| crystal | case | method | shortest N-Ru distance [Å] | Bader charge of the N solute [e] | expansion normal to the boundary, relative to the clean one [Å] |
|---|---|---|---|---|---|
| hcp-Ru (213̄1) twin boundary (solute: N) | interstitial dopant, areal concentration 3.21×10¹⁸ m⁻² | r²SCAN | 1.95 | -1.00 | 0.15 |